Calculated properties

## melt-quenched amorphous (SiO2)0.701(B2O3)0.149(BaO)0.08(TiO2)0.069
r²SCAN results
remark: a learned potential made the glass
total dielectric constant (electronic + ionic): 4.883

## amorphous Al53Sr30Si17 oxide
a learned potential results
volumetric mass density: 3.299 g cm⁻³
number of atoms per unit volume: 70.808 atoms/nm³
average coordination number of the cations: 4.965

## amorphous SrTiO3, S on O's site, mean over sites
HSE results
remark: this method failed its lab check; a learned potential made the glass
(0/2+) defect level above the top of the valence band: 2.03 eV
(0/2+) defect level below the bottom of the conduction band: 2.78 eV

## amorphous InGaZnO4, W on In's site, mean over sites
r²SCAN results
remark: the same calculation in HSE06 failed its lab check; a learned potential made the glass
(2+/3+) defect level above the top of the valence band: 1.74 eV

## melt-quenched amorphous (HfO2)0.8(Y2O3)0.081(TiO2)0.119
r2SCAN+rVV10 results
remark: a learned potential made the glass
isochoric specific heat capacity from harmonic phonons at 100 K: 0.126 J/g·K
isochoric specific heat capacity from harmonic phonons at 150 K: 0.190 J/g·K
isochoric specific heat capacity from harmonic phonons at 200 K: 0.240 J/g·K
isochoric specific heat capacity from harmonic phonons at 250 K: 0.278 J/g·K
isochoric specific heat capacity from harmonic phonons at 300 K: 0.305 J/g·K
isochoric specific heat capacity from harmonic phonons at 400 K: 0.340 J/g·K

## melt-quenched amorphous Ag15Ge15Sb20Se50
r2SCAN+rVV10 results
remark: a learned potential made the glass
electronic dielectric constant εel: 12.9
static dielectric constant (electronic + ionic): 26.0

## melt-quenched amorphous (Bi2O3)0.117(SiO2)0.112(TeO2)0.771
r2SCAN+rVV10 results
remark: a learned potential made the glass
isochoric specific heat capacity from harmonic phonons at 500 K: 0.393 J/g·K
isochoric specific heat capacity from harmonic phonons at 600 K: 0.405 J/g·K

## melt-quenched amorphous B50N50 (at.%, mass density 2.735 g cm⁻³)
r2SCAN+rVV10 results
remark: a learned potential made the glass
isochoric specific heat capacity from harmonic phonons at 100 K: 0.124 J/g·K
isochoric specific heat capacity from harmonic phonons at 150 K: 0.283 J/g·K
isochoric specific heat capacity from harmonic phonons at 200 K: 0.465 J/g·K
isochoric specific heat capacity from harmonic phonons at 250 K: 0.646 J/g·K
isochoric specific heat capacity from harmonic phonons at 300 K: 0.816 J/g·K
isochoric specific heat capacity from harmonic phonons at 400 K: 1.10 J/g·K

## melt-quenched amorphous B0.56La0.37Si0.07O0.934N0.4
r2SCAN+rVV10 results
remark: a learned potential made the glass
isochoric specific heat capacity from harmonic phonons at 100 K: 0.204 J/g·K
isochoric specific heat capacity from harmonic phonons at 150 K: 0.288 J/g·K
isochoric specific heat capacity from harmonic phonons at 200 K: 0.354 J/g·K
isochoric specific heat capacity from harmonic phonons at 250 K: 0.409 J/g·K
isochoric specific heat capacity from harmonic phonons at 300 K: 0.455 J/g·K
isochoric specific heat capacity from harmonic phonons at 400 K: 0.525 J/g·K

## melt-quenched amorphous Si0.77B0.23O0.754N0.754
r2SCAN+rVV10 results
remark: a learned potential made the glass
isochoric specific heat capacity from harmonic phonons at 500 K: 1.01 J/g·K
isochoric specific heat capacity from harmonic phonons at 600 K: 1.09 J/g·K

## amorphous Ge29Si21Te42Se8
r2SCAN+rVV10 results
remark: a learned potential made the glass; this method failed its lab check; its conductivities tend to be low
AF thermal conductivity at 300 K: 0.141 W m-1 K-1
Dth at 300 K: 0.113 mm²/s

## amorphous Hf39Zr36La25 oxynitride with 40% N
r2SCAN+rVV10 results
remark: a learned potential made the glass
isochoric specific heat capacity from harmonic phonons at 100 K: 0.139 J/g·K
isochoric specific heat capacity from harmonic phonons at 150 K: 0.203 J/g·K
isochoric specific heat capacity from harmonic phonons at 200 K: 0.251 J/g·K
isochoric specific heat capacity from harmonic phonons at 250 K: 0.286 J/g·K
isochoric specific heat capacity from harmonic phonons at 300 K: 0.311 J/g·K
isochoric specific heat capacity from harmonic phonons at 400 K: 0.342 J/g·K

## amorphous Ga53Sn36Zn11 oxide
r2SCAN with HSE06's shift results
remark: a learned potential made the glass
refractive index at 633 nm: 1.981

## melt-quenched amorphous (HfO2)0.425(ZrO2)0.324(La2O3)0.117(MgO)0.134
r2SCAN+rVV10 results
remark: a learned potential made the glass
electronic dielectric constant εel: 4.31
static dielectric constant (electronic + ionic): 21.9

## melt-quenched amorphous (SnO2)0.747(Al2O3)0.149(MgO)0.103
r2SCAN+rVV10 results
remark: a learned potential made the glass; this method failed its lab check; its conductivities tend to be low
κAF at 600 K: 1.03 W m-1 K-1

## amorphous Sb58Se22Te20
r2SCAN with HSE06's shift results
remark: a learned potential made the glass
refractive index at 1550 nm: 5.105